According to r2SCAN, Cu2MgIn2S5 (copper magnesium indium sulfide) (Cm) has a bulk modulus of 70 GPa.
At the a learned potential, on a structure that the potential relaxed and DFT didn't level, AgScSe2 (silver scandium selenide) (P-31m) shows a MLIP-relaxed volume (no DFT relaxation) of 21.05 Å³ per atom, an energy of formation ΔE_f from a machine-learned interatomic potential at the geometry optimized with that potential rather than DFT of -1.188 eV per atom and a ML-potential decomposition energy (negative if stable, structure relaxed by the potential and not by DFT) of 87 meV atom⁻¹.
According to perturbation theory (r2SCAN), BiGaGe2Te6 (R3) (temperature: 600, bands: hse06, carriers: holes, doping: 19) has an ion-clamped dielectric constant passed to AMSET of 15.6.
According to r2SCAN, LiMgAlP2 (lithium magnesium aluminum phosphide) (I-4) has a high-frequency dielectric constant of 6.81, a minimum optical phonon frequency at q = 0 of 147 1/cm, a max. Gamma-point phonon frequency (incl. LO/TO splitting) of 475 1/cm and a mean infrared-active phonon frequency of 347 1/cm.
At the r2SCAN level, LaSc(BO3)2 (10-14) (R-3) (remark: perhaps lowered by a distortion) shows a γ_surf of 0.77 J/m².
At the G0W0 from r2SCAN level, CdTiSnS4Cl2 (P3m1) shows an onset energy of fast electron-initiated impact ionization (G0W0) of 5.7 eV, a calculated E_g (G0W0, as used in the ionization rates) of 1.56 eV, a G0W0 onset energy for rapid impact ionization by hot holes of 3.3 eV and a G0W0 electron lifetime at 15 eV above the CBM of 0.65 fs.
At the PBEsol level, WRe2N (tungsten rhenium nitride) (P-6m2) shows a magnetic moment per atom of 0.00 μB per atom.
According to r2SCAN, of the electrons alone, at long wavelengths, LiBiS2 (lithium bismuth sulfide) (P3m1) has a birefringence of 0.743 and a n of 2.732.
At the r2SCAN+rVV10 level, Ag7TlSe (silver thallium selenide) (P4/nmm) shows a magnetic moment per atom of 0.00 μB per atom.
According to r2SCAN, of the electrons alone, at long wavelengths, Ti2GeO6 (Pnnm) has a birefringence of 0.276 and a n of 2.411.
At the r2SCAN level, a (10-12)-oriented surface of Ti2Nb3Al intermetallic (P-3m1) shows a γ_surf of 2.30 J/m².
At the r2SCAN level, the (331) surface of Ni2BeSi (Fm-3m) (no spin) shows a workfunction of 4.81 eV.